r2SCAN meta-GGA predicts that the (110) surface of Fr2NaAsBr6 [Fm-3m] (15.6 Å film) has a CBM depth below vacuum of 3.49 eV. DFT (PBEsol) predicts that CaSnN2 (11-20) [R-3m] (13.2 Å film) has a CBM depth below vacuum of 3.42 eV. N12-SX predicts that CsLiCdTe2 (100) [I-4m2] (6.9 Å film) has a CBM depth below vacuum of 2.51 eV. SCAN predicts that SbPS4 (110) [C222_1] (5.4 Å film) has a CBM depth below vacuum of 3.61 eV. DFT-LDA gives Sr2RuH6 (110) [Fm-3m] (5.3 Å film) a CBM depth below vacuum of 1.33 eV. HSE06 hybrid DFT gives a sheet of SnPtO4 a CBM depth below vacuum of 4.69 eV. HSE06+D3 predicts that a sheet of Hf5SSe8Te [Cm] (2 layers) has a CBM depth below vacuum of 4.83 eV. r2SCAN+D3(BJ) gives a two-dimensional crystal of Sn3S4Se2 [C2/m] (1 layer) a CBM depth below vacuum of 5.15 eV. DFT (PBEsol) gives BaHfSe3 (001) [Cmcm] (13.0 Å film) a CBM depth below vacuum of 3.87 eV. HSE06 hybrid DFT predicts that RbBaBr3 (100) [Pmmn] (12.2 Å film) has a CBM depth below vacuum of 1.22 eV. HSE06 hybrid DFT predicts that the (100) surface of Sr2RuCuO6 [I4/m] (7.9 Å film) (remark: doubtful) has a CBM depth below vacuum of 5.22 eV. rVV10 predicts that a two-dimensional crystal of InNbO3 [R-3] (1 layer) has a CBM depth below vacuum of 3.13 eV.